r2SCAN gives In₈IrY₂ in P4/mmm a color coordinate L* of 84, a colour parameter a* of -1, a CIELAB b* (+ yellow, − blue) of 0.00 and a chroma (C*_ab) of 1. r2SCAN gives Cr₈Ta₃W in P3m1 a number of 5d electrons per tantalum atom in filled states of 3.9, an occupied Ta 5d band center relative to the Fermi level of -2.55 eV, a number of 5d electrons per tungsten atom in filled states of 4.9, an occupied W 5d band center relative to the Fermi level of -2.73 eV, a number of 3d electrons per chromium atom in filled states of 5.2 and an occupied Cr 3d band center relative to the Fermi level of -2.20 eV. r2SCAN gives Pb2HgO2(SO4) in C2 a m_h* normal to the bc plane of 0.90 mₑ, a hole effective mass along [010] of 1.7 mₑ and a hole effective mass along the c axis of 6.1 mₑ. r2SCAN predicts that Fe₄ZnZr₅ in P4/mmm has an average volume of zirconium atoms by Bader partitioning of 14.9 Å³, an average volume of iron atoms by Bader partitioning of 18.3 Å³ and an average volume of zinc atoms by Bader partitioning of 19.6 Å³. r2SCAN gives Al₂Gd in Fd3̄m a ΔE_f of -0.57 eV atom⁻¹. r2SCAN predicts that CsNaP₂Zn₂ in P3̄m1 has a conduction-band effective mass of 0.48 mₑ. r2SCAN gives Ga₃Ge₂Mg₃Zn in P6̄2m a color coordinate L* of 84, a colour parameter a* of 2, a CIELAB b* (+ yellow, − blue) of -8 and a chroma (C*_ab) of 8. r2SCAN predicts that B₂GeRu₅Zr₂ in P4/mbm has an unscreened free-carrier plasma energy ħω_p of 3.33 eV, a lowest bare plasma energy over all polarisations of 2.21 eV, an energy of the lowest-lying plasmon of 21.89 eV, a percentage of solar radiation absorbed by an opaque slab of 50 %, a luminous transmittance T_lum for a 10 nm thin film of 21 % and a hyperbolic bandwidth of 0.00 eV. r2SCAN gives C₃Hf₂S₃Ti₄ in C2/c a ρλ figure of merit along the worst transport axis of 56.7 ×10⁻¹⁶ Ω m². r2SCAN+U+rVV10 gives AuF₆Ti in P1̄ a shear modulus G of 11.8 GPa, a modulus of elasticity in tension of 31.5 GPa, a Poisson ratio of 0.33, a density of 5.49 g/cm^3, a bulk modulus B of 28.8 GPa and a Ranganathan–Ostoja-Starzewski anisotropy index of 13. r2SCAN+rVV10 predicts that C₂₀H₄₂S₂ in P1̄ has an energy separation ΔE to the next valence band of 0.50 eV. r2SCAN gives Fe2CuGa in I4/mmm a logarithmic derivative of the magnetic moment with respect to volume of 0.63 and a bulk modulus B of 154 GPa. r2SCAN+rVV10 gives C₁₂H₁₄Cl₄N₄O₂Pt in P1̄ an E_hull of 199 meV/atom, a cohesive energy E_c of 4.69 eV atom⁻¹, a density of 2.43 g/cm^3 and a DFT+SOC formation energy of -0.328 eV atom⁻¹. r2SCAN predicts that In₃Ni₁₂Sb in P4/mmm has a principal EFG component V_zz at the Sb site of 1.44 ×10²¹ V/m², a (V_xx − V_yy)/V_zz at the Sb site of 0.00, an absolute value of eQV_zz/h at the antimony nucleus of 18.9 MHz and a Sb NQR frequency ν_NQR (highest line) of 5.68 MHz. r2SCAN gives V14MoRu in P4/mmm a mean Bader effective charge Q_B of V of 0.21 e, a mean Bader effective charge Q_B of Mo of -1.13 e and a mean Bader effective charge Q_B of Ru of -1.81 e. r2SCAN predicts that AgSb₂Sc in P4/nmm has a ΔE_f of -0.50 eV atom⁻¹. r2SCAN shifted to the HSE06 gap gives Ge₂O₇Rb₆ in P2₁/c a n (E ∥ b, λ = 589 nm) of 1.65, an index of refraction at 589 nm almost perpendicular to the ab-plane of 1.66 and a RI at 589 nm (vibration direction 7° from a) of 1.67. r2SCAN predicts that CrFeHf in Imma has a ρλ figure of merit along the worst transport axis of 15.0 ×10⁻¹⁶ Ω m² and a transport spin polarization of 26 %. r2SCAN gives Al₉Co₂Sr in I4₁/amd a number of 3d electrons per cobalt atom in filled states of 8.1, an occupied Co 3d band center relative to the Fermi level of -1.94 eV, a number of 3p electrons per aluminum atom in filled states of 2.3 and an occupied Al 3p band center relative to the Fermi level of -4.13 eV. r2SCAN predicts that K₃S₆ScZr₂ in C2/m has a volume of 22.7 Å³/atom. r2SCAN predicts that GaMg₅Zn₄ in P4/mmm has a Drude plasma frequency of 8.31 eV, an RMS Fermi velocity of 12.6 ×10⁵ m/s, a figure of merit ρ_0λ of 9.40 ×10⁻¹⁶ Ω m², a minimum plasma frequency of 8.00 eV, a maximum Drude plasma frequency of 8.45 eV and a resistivity–mean free path product along the best axis of 9.12 ×10⁻¹⁶ Ω m². r2SCAN gives Ba₂PdPtZn₆ in Fm3̄m a number of 5p electrons per barium atom in filled states of 6.0, an occupied Ba 5p band center relative to the Fermi level of -14.40 eV, a number of 4d electrons per palladium atom in filled states of 9.6, an occupied Pd 4d band center relative to the Fermi level of -3.72 eV, a number of 5d electrons per platinum atom in filled states of 9.4 and an occupied Pt 5d band center relative to the Fermi level of -3.76 eV. r2SCAN+rVV10 gives BiLa₂Se in R3̄m a mean Bader effective charge Q_B of La of 1.55 e, a mean Bader effective charge Q_B of Bi of -1.60 e and a mean Bader effective charge Q_B of Se of -1.49 e. r2SCAN+U predicts that RbBiMnF6 in P312 has a calculated minimum direct band gap of 3.78 eV and a calculated band gap with SOC of 3.21 eV. r2SCAN gives Ir₂TaV in P4/mmm a volume of 14.8 Å³/atom. r2SCAN predicts that LaPt3B in Imma has a number of 2p electrons per boron atom in filled states of 2.6 and an occupied B 2p band center relative to the Fermi level of -4.92 eV. r2SCAN+U gives NiAu2GeO4 in P2/m a principal EFG component V_zz at the Ni site of 3.01 ×10²¹ V/m², a (V_xx − V_yy)/V_zz at the Ni site of 0.06, an absolute value of eQV_zz/h at the nickel nucleus of 11.8 MHz, a Ni NQR frequency ν_NQR (highest line) of 5.90 MHz, a principal EFG component V_zz at the Ge site of -8.63 ×10²¹ V/m² and a (V_xx − V_yy)/V_zz at the Ge site of 0.64. r2SCAN+rVV10 gives InLa₃Te₂ in Immm a shear modulus G of 27.1 GPa, a modulus of elasticity in tension of 69.5 GPa, a Poisson ratio of 0.28, a density of 6.34 g/cm^3, a bulk modulus B of 53.5 GPa and a Ranganathan–Ostoja-Starzewski anisotropy index of 3.1. r2SCAN gives In₄IrSr in Cmcm a N(E_F) including spin-orbit coupling of 0.42 per eV per atom. r2SCAN gives Fe₂Ga₃ in P3̄m1 a logarithmic derivative of the magnetic moment with respect to volume of 0.79 and a bulk modulus B of 108 GPa. r2SCAN predicts that CoIrTi₂ in P4/mmm has an elastic tensor component C11 of 320 GPa, an elastic tensor component C12 of 123 GPa, an elastic tensor component C13 of 153 GPa, an elastic tensor component C33 of 322 GPa, an elastic tensor component C44 of 107 GPa and an elastic tensor component C66 of 62.8 GPa. r2SCAN gives Au₂Pd₉Sb in P4/mmm a volume of 15.7 Å³/atom.